Computed values

Within PET-OMat-S (machine-learned potential), Lu2SbBi (R-3m) is found to have a wavenumber of the lowest-lying optical phonon at the Brillouin zone centre (negative if imaginary) of 75.77 cm^-1.

Pb2AgCuS2F2 (P-4m2) was studied in r2SCAN, where its volume equals 18.1 A^3/atom.